First-principles data

Formula & Space group & Case & Functional & Remark & Highest phonon wavenumber at q = 0 (without LO–TO splitting) [1/cm] \\
\hline
LiNa2SbTe4 & No. 82 & - & SevenNet-l3i5 (machine-learned potential) & without LO-TO splitting & 285 \\
C12H4Br4O2 & No. 14 & under an applied pressure of 2 GPa & PET-OMAD-S+D3(BJ) (machine-learned potential) & without LO-TO splitting & 3073 \\
MoNb2Al & No. 71 & - & MACE-MPA-0 (machine-learned potential) & without LO-TO splitting & 233 \\
GaTi4C2S & No. 187 & - & GGA-PBEsol & without LO-TO splitting & 647 \\
Cu3Al2Ni & No. 47 & - & HSEsol & without LO-TO splitting & 356 \\
GaIn3P2Sb2 & No. 6 & - & MACE-MPA-0 (machine-learned potential) & without LO-TO splitting & 288 \\
SnS2 & - & two-dimensional structure, both in-plane lattice constants changed by -2.4% & LDA & without LO-TO splitting & 378 \\
AlCo3Sc2 & No. 194 & - & PET-OMat-S (machine-learned potential) & without LO-TO splitting & 366 \\